Task: estimate the DFT (r2SCAN) result for a P atom occupying an Al lattice site in α-Al2O3 (charge -4).
Answer: Bader charge on a single Al atom at 3.1 Å from the defect centre 2.50 e and Bader charge on a single O atom at 4.8 Å from the defect centre -1.65 e

Q: What does ωB97M-V/C-PCM//B3LYP-D4 give for the aqueous cleavage of the Si-N bond of Si(OSi(OH)3)(OH)2-NHSiH3 (a cluster model of nitride with silica on it) by F⁻ (3 further explicit waters, etchant at 1 mol/L, associative path) (remark: this method missed its lab check)?
A: The free energy of the product complex with respect to the isolated reactants at 25 °C is -21.8 kJ/mol.

Q: What does PBEsol on r2SCAN geometries give for the model's 2 O atoms bonded to two Hf and two W in the orthorhombic Hf0.5Zr0.5O2 in a stack of metal–insulator–metal stack of o-Hf0.5Zr0.5O2 and two W(001) contacts, enriched in oxygen by 6.0 atoms per nm² (remark: atoms' shifts narrowly missed their lab check; one small model of the interface; the stack has a lower, rebuilt form; the shift's zero is unsure by a few tenths of an eV)?
A: The mean initial-state O 1s binding-energy shift (relative to the mean line 3 to 5.5 Å from the metal in the orthorhombic Hf0.5Zr0.5O2) is 0.23 eV, the lowest initial-state O 1s binding-energy shift (relative to the mean line 3 to 5.5 Å from the metal in the orthorhombic Hf0.5Zr0.5O2) is 0.21 eV and the highest initial-state O 1s binding-energy shift (relative to the mean line 3 to 5.5 Å from the metal in the orthorhombic Hf0.5Zr0.5O2) is 0.25 eV.

Task: estimate the DFT (r2SCAN) result for Si-site Fe impurity at the 30-degree Shockley partial dislocation in Si (Fd-3m) (Burgers vector 1/6⟨112⟩, line along ⟨110⟩, glide plane (111), core structure: glide set, with its core atoms paired along the line, one defect per 15.4 Å of line).
Answer: nearest-neighbor distance of Fe at the dislocation core, charge state -1 2.34 angstrom, q_Löwdin(Fe) at the dislocation core, defect charge q = -1 0.75 e, local magnetic moment of Fe at the dislocation core, charge state -1 (Hirshfeld partitioning) 2.65 μ_B, distance of the lowest-energy site from the dislocation core centre, charge state -1 2.0 angstrom and excess Voronoi volume of its most stable site in the clean dislocation core, for charge state -1 8.2 %

Task: estimate the rev-vdW-DF2//r2SCAN+rVV10 result for the reaction O-H* + ZrCp(NMe2)3 → O-Zr(C5H5)(NMe2)2* + HNMe2 (first ligand exchange) on m-ZrO2(-111) surface hydroxylated with 4.5 bridge-bonded OH per nm² (1.33 nm² cell) (remark: not checked against measurements; a more strongly bound state lies off this path).
Answer: ΔE_ads before reaction (negative if bound) -1.03 eV

Task: estimate the hybrid DFT (HSE06) result for a Ge vacancy in rutile GeO2 (P42/mnm) (charge -2, spin 1, about Ci symmetry, nucleus: Ge with 6 O at 1.85 to 1.90 Å, 1.9 Å from the atom with the most spin, mean of 2 alike).
Answer: CQ(⁷³Ge) 14.1 MHz, EFG asymmetry parameter η 0.29, spin density integrated over the atom's Voronoi cell -0.008 electrons, Ns↑ − Ns↓ in the atom's PAW sphere -0.004 electrons, l = 1 component of the spin population in the atom's PAW sphere -0.008 electrons and d contribution to the site's PAW-sphere spin magnetisation -0.001 electrons

Q: What does RPBE give for C at an interstitial site in the Σ3(111)[1-10] symmetric tilt grain boundary of bcc W (one C atom per 0.17 nm² of boundary, pulled along its normal at 0 K with the lateral lattice held, 30-site bicrystal 4.5 Å across at its narrowest with boundaries 14 Å apart) (remark: not checked against measurements; the boundary with C gave way in part first, so it may depend much on the loading steps; too small to tell from the scatter between runs)?
A: The theoretical tensile strength change compared with the solute-free boundary is 2.8 %.

Q: What does ωB97M-V//ωB97X-D3(BJ) give for the gas-phase dissociation SnMeBr3 → SnBr3 + CH3 (remark: not checked against measurements)?
A: The BDE(0 K) is 2.79 eV.

Task: estimate the HSE06-D3//r2SCAN+rVV10 result for HCl adsorbed on β-Si3N4(0001) with 6.0 OH and 6.0 NH per nm² (coverage 0.67 per nm², intact) (remark: not checked against measurements; the surface is metastable, as it has a lower form).
Answer: adsorption energy (negative if bound) -0.36 eV

Task: estimate the ωB97M-V/SMD//B3LYP-D4 result for the aqueous oxidation of the Si-H bond of Si(GeH3)2(SiH3)-H (a cluster model of SiGe) by peracetic acid (3 further explicit waters, etchant at 1 mol/L, one-step oxidation) (remark: this method missed its lab check).
Answer: electronic energy of the reactant complex relative to the isolated reactants -32.9 kJ/mol and ΔE_elec of the product complex vs. separated reactants -446.3 kJ/mol

Task: estimate the PBEsol + Boltzmann transport with a constant mean free path result for cubic NiP2 (Pa-3) (r2SCAN structure) (remark: the same calculation in r2SCAN missed its lab check; it has a gap, or nearly one, in some functional, so may be no metal).
Answer: 1/(e·abs(mean RH)) at 295 K 0.0947 ×10²² cm⁻³ and Hall mobility per nm of mean free path at 295 K 7.54 cm²/(V s)

Task: estimate the r2SCAN+rVV10 result for W_5 cluster on 1L-WS2 (remark: this method missed its lab check; reactions weren't searched for, so a lower one may exist).
Answer: ΔE (surface-bond-breaking vs lowest-energy intact configuration) -1.59 eV

Task: estimate the PBE0-D3(BJ)//ωB97X-D3(BJ) result for the gas-phase dissociative electron attachment e⁻ + WOCl4(NHMe2) → WOCl3(NHMe2) + Cl⁻ (remark: not checked against measurements).
Answer: thermodynamic threshold (T = 0 K) -1.18 eV

Q: What does RPBE//r2SCAN+rVV10 give for the reaction O(surface) + Cl2(g) → 2 Cl(surface) + 1/2 O2(g) on Cl-substituted a-InGaZnO4 (initially bare, 1.7 O nm⁻² replaced, 2 Cl for each) (1.16 nm² cell) (remark: not checked against measurements; one patch of a glass that a learned potential made)?
A: The mean reaction energy between zero coverage and this coverage is -1.58 eV.

Task: estimate the HSE06-D3(BJ)//r2SCAN+rVV10 with a ωB97M-V cluster correction result for the reaction O-H* + O-MoCl4* → (O)2MoCl3* + HCl (later ligand exchange; following O-H* + MoCl5 → O-MoCl4* + HCl; the grafted Mo is bonded to one O and one OH of the surface) on amorphous SiO2 surface with an OH density of 4.1 nm⁻² (1.45 nm² cell) (remark: not checked against measurements; one patch of a glass that a learned potential made).
Answer: reaction energy with products at infinite separation 0.84 eV, reaction energy to the adsorbed products, before desorption 0.62 eV and energy needed to release the adsorbed product into the gas phase 0.23 eV

Task: estimate the HISS result for Nb on Hf's site next to a vacancy of O in monoclinic HfO2 (P21/c) (on the O site with 4 Hf neighbours at a mean 2.20 Å, net spin 0 μB at charge +1 and 1 μB at charge 0) (remark: this method missed its lab check).
Answer: (1+/0) CTL above the VBM 4.36 eV and (1+/0) CTL below the CBM 2.22 eV

Task: estimate the hybrid DFT (HSE06) result for V_O near the a-SiO2/a-InGaZnO4 interface (0.1 Å into the amorphous SiO2 from interface 2, at a site bonded to 2 In + 1 Si) (remark: one site in one model; a metastable level; this method missed its lab check).
Answer: (+1/0) charge transition level above the VBM of amorphous InGaZnO4 1.33 eV, Ec − E(+1/0), amorphous InGaZnO4 1.30 eV, (+1/0) charge transition level above the VBM of amorphous SiO2 2.48 eV and Ec − E(+1/0), amorphous SiO2 5.00 eV

Q: What does ωB97M-V/C-PCM//B3LYP-D4 give for the aqueous cleavage of the Si-O bond of Si(OH)3-OZr(OH)3 (a cluster model of a silicate of Zr) by F⁻ (3 further explicit waters, etchant at 1 mol/L, associative path) (remark: this method missed its lab check; the change with temperature is unreliable; the metal has fewer neighbors than in many solids, so may react far more easily than its film; the metal may hold too few waters; forms with a further bridge, which can be much lower, were left out)?
A: The lg(k/s⁻¹) per bond from Eyring theory at 80 °C and c(etchant) = 1 mol/L is 1.8.

Q: What does a collision-limit estimate on CCSD(T)//PBE0-D3(BJ) give for the gas-phase reaction NbCl5(NH3) → NbCl5 + NH3 (remark: not checked against measurements)?
A: The upper bound on log10(k∞/s⁻¹) at 200 °C is 4.2, the upper bound on log10(k∞/s⁻¹) at 300 °C is 6.2 and the upper bound on log10(k∞/s⁻¹) at 400 °C is 7.7.

Task: estimate the rev-vdW-DF2 result for Ta in place of one Al atom 1.1 Å below the Al-terminated Al3Ti(110) surface (remark: this method missed its lab check on pure metals).
Answer: Ta_Al defect formation energy with chemical potentials from solid Ta and solid Al 0.68 eV and ΔE_seg (this site minus the equivalent site at 4.0 Å depth) 0.05 eV

Task: estimate the DFT (r2SCAN) result for a Zn atom (bonded to 4 O; 3.31 Å from the defect) at an O vacancy (charge 0; the missing O was bonded to 1 In and 2 Ga; nearest metals Ga at 1.4 Å, In at 1.7 Å, Ga at 2.9 Å, Zn at 3.3 Å and Ga at 3.4 Å) in amorphous In-Ga-Zn oxide (In:Ga:Zn = 1:2:1) (remark: such values missed their lab check; a learned potential made the glass).
Answer: QCC C_Q for Zn-67 -18.3 MHz and EFG asymmetry parameter η 0.74

Q: What does r2SCAN ΔSCF give for an O vacancy in cubic Y2O3 (charge 0, atom: Y with 5 O at 2.22 to 2.35 Å, 2.3 Å from the defect) (remark: such values missed their lab check, which had only other elements)?
A: The Y 3d binding energy shift with respect to the corresponding site in the pristine bulk is -0.62 eV, the Y 3d core-level shift with respect to the site-averaged pristine bulk value is -0.65 eV, the initial-state Y 3d binding-energy shift with respect to the corresponding site in the pristine crystal is -0.06 eV and the final-state term of the Y 3d CLS (referenced to the equivalent site in the defect-free bulk) is -0.56 eV.

Q: What does DFT (LDA) give for Zn-doped monoclinic HfO2 (P21/c) with Zn on 9.38% of cation sites and charge-compensating vacancies on 4.69% of O sites (stress-free, one quasi-random Hf29Zn3O61 cell) (remark: not checked against measurements)?
A: The mean electronic dielectric constant is 4.86.

Q: What does DFT (LDA) give for rutile TiO2 with 2 Ga for Ti and 1 O vacancy in 8 formula units (lowest arrangement found, (001) film at 0% biaxial strain, space group Cm, the ideal rutile cell's axes a ≤ b) (remark: not checked against measurements; functionals disagree on whether it's polar; undoped rutile TiO2 comes out much too soft; includes local shifts around the defects)?
A: The mean Ti polar displacement along the a axis is 0.058 angstrom, the average polar shift of Ti in the b direction is 0.058 angstrom, the average polar displacement of Ti along c is 0.071 angstrom and the ionic polarisation using formal charges is 12.1 μC/cm².